First-principles data

In2Ga2TiN5 [R3m] by PET-OMat-S (machine-learned potential) -> formation enthalpy -0.39 eV atom⁻¹
Mn3HgS2Te2 [No. 156] by optB88-vdW (remark: not the ground state; doubtful: it includes the strain energy of another functional's geometry) -> formation enthalpy -0.19 eV atom⁻¹